Computed values

We ran PBEsol on ordered Ba0.75Sr0.25HfO3 (Amm2) (biaxially strained by +3.6% in the (001) plane) and found that its lowest zone-centre optic mode frequency (negative when imaginary) is -54.76 cm-1, its ε_∞ (isotropic average) is 4.681 and its directionally averaged long-wavelength refractive index is 2.163.

When Ag2CuZn intermetallic (P4mm) (cell parameters taken from Ir2CuZn) is calculated with HSE06 (remark: doubtful), the average electron speed at the Fermi level is 12.41 10⁵ m/s.

When CsPbBr3 (R-3c) (-1.5% biaxial strain in the (0001) plane) is calculated with GW (G₀W₀@r2SCAN), the theoretical energy band gap is 3.31 eV.

When LiZrCu4 intermetallic (F-43m) (+3% shear deformation between [110] and [001]) is calculated with r²SCAN (remark: without LO-TO splitting), the ω_max(Γ) is 368 cm-1.